Computed values

Fe<sub>4</sub>CaSr<sub>3</sub>O<sub>12</sub> (space group #38), potassium replacing strontium (K<sub>Sr</sub>) (site 3 of 3), 1-in-6 replacement by HSE12 (remark: doubtful) → total magnetization of the cell 31 μ_B